Task: estimate the PW6B95-D3(BJ)//ωB97X-D3(BJ) result for the product complex of the gas-phase abstraction WF6 + H → WF5 + HF (doublet) (remark: not checked against measurements; strong spin-orbit coupling is left out).
Answer: H − H(separated reactants) at 298 K -110.7 kJ/mol

Q: What does ωB97M-V//ωB97X-D3(BJ) give for the pre-reaction complex in the gas-phase reaction of HfI4 with cyclo[OSiH2OSiH2OSiH2OSiH2] to give Hf(OSiH2OSiH2OSiH2OSiH2I)I3 (singlet; second reactant: a molecular model of a siloxane ring of four Si; surface modeled: silica) (remark: not checked against measurements)?
A: The H − H(separated reactants) at 298 K is -40.3 kJ/mol.

Task: estimate the ωB97M-V//ωB97X-D3(BJ) result for the reactant complex of the gas-phase oxidative addition Ir(C2H4)Cp + CH3CH2I → Ir(C2H4)(C2H5)CpI (singlet) (remark: not checked against measurements).
Answer: H − H(separated reactants) at 298 K -103.7 kJ/mol

Task: estimate the PBE0-D3(BJ)//ωB97X-D3(BJ) result for the precursor complex in the gas-phase ligand metathesis of WBr5 with BH3 giving WHBr4 and BH2Br (2S+1 = 2) (remark: not checked against measurements; strong spin-orbit coupling is left out).
Answer: H − H(separated reactants) at 298 K -39.7 kJ/mol